2H-aluminum nitride, $\mathrm{Ti_{Al}}$–$\mathrm{Sc_{Al}}$, charge -1, spin 1, about Cs symmetry, nucleus: Al with 4 N at 1.84 to 1.90 Å, 3.18 Å from the atom with the most spin, mean of 2 alike
functional: DD-PBE0 on HSE06 geometries
quadrupole coupling eQVzz/h of ²⁷Al: -3.66 MHz
net spin on the atom (in its Voronoi cell): 0.008 electrons